At the HSE06 level, K2AgTaS4 (Fddd) shows a computed electronic band gap of 3.41 eV.

According to PBE, GdMgAu2 (Fm-3m) has a volume of 21.5 Å^3/atom.

According to r²SCAN, BaSO4 (P-1) has a computed minimum direct band gap of 6.70 eV.

At the r²SCAN+rVV10 level, CdV2O5Cl2 (P2_1/m) shows a density ρ of 3.62 g/cm3, a ΔE vs. competing phases of 41 meV atom⁻¹ and a cohesive energy of the solid of 4.94 eV per atom.

At the r²SCAN+U+rVV10 level, CrGeF7 (Imma) shows a largest local moment of 2.40 Bohr magnetons, a Js of 0.00 T and an energy advantage of parallel spin alignment over the best alternative arrangement of -2 meV per magnetic atom.

At the r²SCAN level, NbPdP8 (P-1) shows a volume of 17.4 Å^3/atom.

According to HSE06, Na3Li2AlSi2O8 (Cmce) has a computed minimum direct band gap of 5.97 eV.

According to r²SCAN, NbO (Pm-3m) has a density ρ of 7.23 g/cm3, a cohesive energy of the solid of 6.85 eV per atom and an electronic DOS g(EF) of 0.346 per eV per atom. In the lab, it shows a density of 7.3 g/cm³ (cubic, theoretical density) and a cohesive energy of 7.3 eV per atom (heat of atomization of crystalline solid).

According to r²SCAN, U3P3S (C2) (remark: the crystal is unstable) has a negative of the reaction energy with ice of 1.95 eV per molecule.

According to HSE06, PtBrCl (Cm) has a computed electronic band gap of 2.04 eV.

At the PBE level, Na3CrO7 (Cmm2) shows a volume of 17.3 Å^3/atom.

At the r²SCAN level, MgCr2Te4 (Fd-3m) shows a ΔHf of -0.62 eV per atom.

At the r²SCAN level, Ca2AuZnGe2 (Pmc2_1) shows a density ρ of 6.52 g/cm3, a ΔE vs. competing phases of 44 meV atom⁻¹, a cohesive energy of the solid of 3.46 eV per atom and an electronic DOS g(EF) of 0.30 per eV per atom.

At the HSE06 level, Cs2KAlP2 (Ibam) shows a computed electronic band gap of 1.73 eV.

At the PBEsol level, Li2(IO3)2(O2) (P1) (remark: the magnetic order is undecided) shows a largest local moment of 0.53 Bohr magnetons, a Js of 0.13 T and an energy advantage of parallel spin alignment over the best alternative arrangement of 0.0 meV per magnetic atom.

At the an optimally tuned hybrid (PBE-based) level, BaMo2O5(SeO3)2 (Cmc21) shows a tuned percentage of short-range HF exchange of 26.4 % and a Wannier function spread (tuning orbital) of 0.98 Å².

According to r²SCAN+rVV10, CsWOF5 (Cm) has a volume of 17.8 Å^3/atom.

According to r²SCAN+U, MgMn2F6 (P4_2/mnm) has a density ρ of 3.70 g/cm3.

According to r²SCAN+U+rVV10, Ca4FeO5 (R-3m) has a ΔHf of -2.92 eV per atom.

According to r²SCAN, LiMgVO4 (Cmcm) has a density ρ of 3.24 g/cm3, a ΔE vs. competing phases of -5 meV atom⁻¹ and a cohesive energy of the solid of 5.50 eV per atom.

At the PBE level, AgMnF6 (P-1) shows a largest local moment of 2.20 Bohr magnetons, a Js of 0.21 T and an energy advantage of parallel spin alignment over the best alternative arrangement of 28 meV per magnetic atom.

At the diffusion Monte Carlo on cohesion (with LDA's fixed nodes, against r²SCAN+rVV10) level, KBrO3 (R3m) shows a DMC correction to the cohesive energy of -0.20 eV per atom.

According to r²SCAN+rVV10, Ba2Ca2Bi2O (I4/mmm) has a bulk modulus B of 42 GPa.

At the RPBE against the same structure level, KCdAs (P6_3/mmc) (compare: structure) shows a relative energy ΔE_RPBE with respect to the trial's reported lower-energy structure of -9 meV atom⁻¹.